r2SCAN, of the electrons alone gives tetragonal ordered LiI0.5Br0.5 [P4mm, No. 99] a birefringence of 0.015 and an optical index n of 1.753.
PET-MAD corrected by r2SCAN+D4, by classical dynamics at 300 K predicts that monoclinic antimonyl bromide [C2/m, No. 12] (temperature: 800) has a linear thermal expansion coefficient at 300 K from molecular dynamics with a DFT-corrected potential of 24.1 ppm/K.
r²SCAN gives monoclinic BiF4K [P21/m, No. 11] an atomic volume of 15.2 Å³/atom.
r²SCAN gives trigonal NbO4Tl3 [P-3, No. 147] a net spin moment of 0.00 Bohr magnetons per atom.
r2SCAN+rVV10 predicts that ThSi2-type barium digermanide [I41/amd, No. 141] has a width of the hyperbolic energy window of 0.00 eV, a C* value in CIELAB colour space of 9, a lightness L* of 67, an a* (+ red, − green) of 9, a color coordinate b* of -1 and a minimum plasma energy over polarizations of 2.37 eV.
r²SCAN predicts that orthorhombic B8BeLu2Ni [Amm2, No. 38] has a rigidity modulus of 164.5 GPa and a Young's modulus of 387 GPa.
a calculation of effective masses (r2SCAN on HSE06's structure, without spin-orbit coupling) predicts that monoclinic ordered Ca3GeSe1.5S2.5 [Pm, No. 6] (remark: or more) has an electron effective mass in the heaviest direction of 50 m_e, a largest principal effective mass of holes of 50 m_e and a m*_max (electrons and holes, all directions, r²SCAN) of 50 m_e.
r²SCAN gives tetragonal zirconium chloronitride [P4/nmm, No. 129] a density of 4.39 g/cm^3, an E_compound − E_competing phases of 201 meV per atom and a crystal binding energy relative to isolated atoms of 5.83 eV atom⁻¹.
r²SCAN gives rhombohedral PoSnTh2 [R3m, No. 160] a calculated E_g of 0.00 eV.
r2SCAN+rVV10 gives orthorhombic NdSbTe3Tm [Pmm2, No. 25] a density of 7.87 g/cm^3, an E_compound − E_competing phases of 57 meV per atom and a density of states at the Fermi level of 0.13 per eV per atom.
G0W0 from r2SCAN (with r2SCAN's spin-orbit coupling added) predicts that cubic Ba2LuO6Sb [Fm-3m, No. 225] has a calculated min. direct gap (G0W0, incl. SOC) of 6.01 eV and a calculated energy difference between the lowest direct and fundamental quasiparticle gaps (G₀W₀ including spin–orbit coupling) of 0.00 eV.
HSE06+D3 gives tetragonal anhydrous lithium hydroxide [P4/nmm, No. 129] a calculated E_g of 6.29 eV.